Calculated properties

Fe₃MnZn₄O₈ (P1, #1) by r2SCAN+U → K0 132 GPa